Calculated properties

1. amorphous phase of In-Ga-Zn-O with 5:1:6 cation stoichiometry, Ga atom (neighbours O at 1.82, 1.85, 1.86 and 1.87 Å; nearest metal Zn at 2.94 Å), defect-free, quenched sample 7: r²SCAN ΔSCF (remark: not checked against measurements; a learned potential made the glass) Ga 2p chemical shift in binding energy, referenced to the average of all Ga sites in the defect-free film -0.08 eV
2. amorphous InGaO_x (In/Ga = 1/2), Ga atom (neighbours O at 1.87, 1.87, 1.87 and 1.99 Å; H at 1.78 Å; nearest metal In at 3.00 Å; 1.78 Å from the defect) at interstitial H (charge -1; as H on metal; nearest metals Ga at 1.8 Å, In at 2.0 Å, In at 2.7 Å, Ga at 3.2 Å and In at 3.4 Å): HSE06 ΔSCF on r²SCAN geometries (remark: not checked against measurements; a learned potential made the glass; usually not the lowest form at this charge; without the cell's charged background, about 0.2 eV higher per unit of positive charge) Ga 2p chemical shift in binding energy, referenced to the average of all Ga sites in the defect-free film -0.13 eV
3. pseudomorphic Al0.25Ga0.75N/GaN(0001), Ga atom (bonded to 1 H at 1.83 Å and 4 N at 1.97 to 2.03 Å; bonded to the added H; 3.5 Å into the GaN from the interface at the Ga face (0001) of GaN) at interstitial H (charge -1; 2.9 Å into the GaN from the interface at the Ga face (0001) of GaN) in a stack: r²SCAN ΔSCF on HSE06 geometries (remark: atoms' shifts narrowly missed their lab check; one small model of the interface; the alloy is an ordered stand-in) ΔBE(Ga 2p) vs. the interior average of defect-free GaN -0.67 eV
4. amorphous InGaO_x (In/Ga = 2/1), Ga atom (with a share of the trapped electrons; neighbours O at 1.82, 1.86, 1.92 and 1.94 Å; nearest metal In at 3.01 Å; 1.99 Å from the defect) at an O vacancy (charge 0; the missing O was bonded to 1 In and 2 Ga; nearest metals Ga at 1.7 Å, Ga at 2.0 Å, In at 2.4 Å, In at 2.9 Å and Ga at 3.7 Å): LAK ΔSCF on r²SCAN geometries (remark: not checked against measurements; a learned potential made the glass; it may ionize in a larger cell) Ga 2p chemical shift in binding energy, referenced to the average of all Ga sites in the defect-free film -0.13 eV
5. amorphous phase of In-Ga-Zn-O with 4:2:3 cation stoichiometry, metal with a share of the trapped electrons at an O vacancy holding one H (charge -1; with two electrons trapped on metals): r²SCAN ΔSCF (remark: not checked against measurements; a learned potential made the glass; without the cell's charged background, about 0.2 eV higher per unit of positive charge; most sites may ionize in a larger cell; some sites include a lasting rearrangement of the glass; most sites are probably less stable than at charge +1) ΔEB(Ga 2p) relative to the Ga average in the defect-free film (mean of 5 sites where the atom is Ga) -0.50 eV, min. ΔBE(Ga 2p) (5 Ga sites, vs. mean Ga BE of the defect-free film) -0.62 eV, maximum ΔEB(Ga 2p) over 5 Ga-occupied sites, referenced to the mean for Ga in the defect-free film -0.21 eV, ΔEB(In 3d) relative to the In average in the defect-free film (mean of 27 sites where the atom is In) -0.42 eV, min. ΔBE(In 3d) (27 In sites, vs. mean In BE of the defect-free film) -0.99 eV, maximum ΔEB(In 3d) over 27 In-occupied sites, referenced to the mean for In in the defect-free film 0.17 eV
6. amorphous In-Ga oxide (In:Ga = 1:5), Ga atom (neighbours O at 1.86, 1.90, 1.90, 1.91 and 2.05 Å; nearest metal Ga at 2.67 Å; 2.1 Å from the defect) at an O vacancy (charge +2; the missing O was bonded to 3 Ga; nearest metals Ga at 2.1 Å, Ga at 2.5 Å, Ga at 2.8 Å, Ga at 3.1 Å and Ga at 3.2 Å): LAK ΔSCF on r²SCAN geometries (remark: not checked against measurements; a learned potential made the glass; without the cell's charged background, about 0.2 eV higher per unit of positive charge) Ga 2p chemical shift in binding energy, referenced to the average of all Ga sites in the defect-free film -0.03 eV
7. amorphous In-Ga-Zn oxide (In:Ga:Zn = 1:1:2), Ga atom (neighbours O at 1.82, 1.85, 1.85 and 1.87 Å; nearest metal Ga at 3.06 Å), defect-free, quenched sample 7: HSE06 ΔSCF on r²SCAN geometries (remark: not checked against measurements; a learned potential made the glass) Ga 2p chemical shift in binding energy, referenced to the average of all Ga sites in the defect-free film -0.01 eV
8. amorphous GaZnO_x (Ga/Zn = 5/1), Ga atom (neighbours O at 1.91, 1.95, 1.97, 1.97, 1.99 and 2.32 Å; nearest metal Ga at 2.80 Å; 2.36 Å from the defect) at interstitial H (charge +1; as a hydroxyl; nearest metals Ga at 2.3 Å, Ga at 2.4 Å, Ga at 2.7 Å, Ga at 2.9 Å and Ga at 3.1 Å): LAK ΔSCF on r²SCAN geometries (remark: not checked against measurements; a learned potential made the glass; without the cell's charged background, about 0.2 eV higher per unit of positive charge) Ga 2p chemical shift in binding energy, referenced to the average of all Ga sites in the defect-free film 0.12 eV